Computed values

alpha-GaN, Mn_{Ga}-V_{N} pair, charge +3, spin 2, about Cs symmetry, nucleus: Ga with 4 N at 1.93 to 1.99 Å, 3.12 Å from the atom with the most spin, mean of 2 alike by PBEsol on HSE06 geometries → ⁶⁹Ga quadrupolar coupling constant CQ 13.7 MHz, atomic spin population (Voronoi partitioning) 0.012 electrons